With r2SCAN+rVV10//rev-vdW-DF2, we obtain for SiH3CH3 on Si-terminated NbSi2(10-12) with 5.2 I atoms per nm² preadsorbed (1.53 nm² cell) (remark: the same calculation in rev-vdW-DF2 missed its lab check on clean surfaces; the surface itself rearranges; an adsorbed state may be short-lived; it binds differently on the clean surface) a coverage-induced change in adsorption energy from the clean surface (positive if weaker) of 0.50 eV.